formula & symmetry & case & theory & remark & E_form [eV] \\
\hline
TaW2Mo5 & I4/mmm & neutral Mo-on-W antisite, 32-atom cell, from the pure elements & HSE06 & doubtful: it includes the strain energy of another functional's geometry & 0.1 \\
ordered Sn0.5Ge0.5Se0.5Te0.5 & No. 6 & neutral Sn_Te, 32-atom cell, from the pure elements & PBEsol & - & 1.2 \\
ordered Sc0.125In0.75Ga0.125N & No. 12 & neutral V_N (site 4 of 4), 32-atom cell, from the pure elements & r2SCAN+D3(BJ)-ATM & doubtful: it includes the strain energy of another functional's geometry & 2.1 \\
RuAuZn2 & No. 123 & neutral Au_Ru, 32-atom cell, from the pure elements & PET-MAD-S 1.6 (machine-learned potential) & - & 0.0 \\